We ran PBE+U on MgNiHfO4 [P4122] and found that its largest spin moment on one atom is 1.770 μB. When Al2ScN3 (aluminum scandium nitride) [P3m1, #156] (on the lattice of Al2GaN3) is calculated with AM05, the theoretical band gap is 2.83 eV. When YRe2SiC [Cmcm] (+1% uniaxial strain along [001]) is calculated with PBEsol, the density of states within about 0.2 eV of the Fermi level is 0.460 states/eV per atom, the energy relative to the unstrained cell is 1.084 meV/atom and the uniaxial stress, positive in tension is 2.355 GPa. When HfZr2TiO8 (hafnium zirconium titanium oxide) [C222, #21] (-1.6% uniaxial strain along [001]) is calculated with PBEsol, the energy relative to the unstrained cell is 1.314 meV/atom and the uniaxial stress, positive in tension is -1.968 GPa. When Ru4Ge3Si [R3, #146] is calculated with optB88-vdW (remark: doubtful: the gap is so narrow that the bands may be crossed or inverted), the theoretical band gap is 0.12 eV. When Ni7Al2Ge2 (nickel aluminum germanide) [P-6m2, #187] (-0.75% biaxial strain in the (0001) plane) is calculated with MACE-MPA-0 (machine-learned potential), the energy relative to the unstrained cell is 1.719 meV/atom and the mean in-plane stress, positive in tension is -2.984 GPa. We ran PBE on ScAl3N4 (scandium aluminum nitride) [Pmm2, #25] and found that its lowest optical phonon at the zone centre (negative if imaginary) is 182.5 cm⁻¹. When NbMoS2Se2 [P-6m2] (+3% biaxial strain in the (0001) plane) is calculated with GFN1-xTB (tight binding), the density of states within about 0.2 eV of the Fermi level is 0.872 states/eV per atom, the energy relative to the unstrained cell is 14.68 meV/atom and the mean in-plane stress, positive in tension is 4.135 GPa. When Al2PBi [R3m, #160] (on the lattice of Al2PSb) is calculated with PBEsol, the mean distance to the nearest neighbour is 2.439 Å and the mean distance from the Bi site to its 4 nearest neighbours is 2.633 Å. When Ag6GaAlF12 (silver gallium aluminum fluoride) [R-3m, #166] is calculated with HSE06@PBE, the theoretical band gap is 2.52 eV. When norsethite BaMgC2O6 [R-3c, #167] is calculated with r²SCAN (remark: doubtful: it includes the strain energy of another functional's geometry), the energy relative to the R-3m structure is -0.85 meV/atom. Experiment gives unstrained TiO2 (rutile, P42/mnm) a highest zone-centre phonon of 826 cm⁻¹ (single crystal, B2g mode). We ran PBEsol on rutile TiO2 (+4.5% shear strain between [100] and [001]) (remark: without LO-TO splitting) and found that its top optical phonon is 794 cm-1. We ran PET-OMat-S (machine-learned potential) on a nanosheet of SnI2 (tin iodide) (on the lattice of PbI2) and found that its lowest optical phonon at the zone centre (negative if imaginary) is 48.31 cm⁻¹. When BaCaTi2O6 [Fm-3m] (-0.75% biaxial strain in the (111) plane) is calculated with PBEsol (remark: doubtful: the result may have an error that comes from the set-up or the analysis), the hole mass (harmonic mean over directions) is 1.139 m_e. We ran PBEsol on Cd2Al3InSe8 [C2] and found that its hole mass (harmonic mean over directions) is 0.371 m_e. When the Sc-Cd compound ScCd4 [I4/m, #87] is calculated with LDA, the density of states at the Fermi level is 0.521 states/eV per atom.